Simulation summary

glassy InGaZnO₄, O atom (neighbours Ga at 1.81 Å (which has 4 O), Zn at 1.97 Å (4 O), In at 2.08 Å (6 O)), defect-free, melt-quenched sample 6, broadened by 1 eV, energy scale aligned to the experimental peak of ZnO; r2SCAN with a full core hole (remark: not checked against measurements; a learned potential made the glass); maximum cross-section σ_max of the 1st of 4 O K-edge absorption peaks: 0.90 Mb; cross section at the 2nd of 4 maxima in the O K-edge NEXAFS: 0.97 Mb; O K-edge XAS peak height (absolute cross section, 3rd of 4 peaks): 0.79 Mb; σ_peak (O K-edge, peak 4 of 4): 0.42 Mb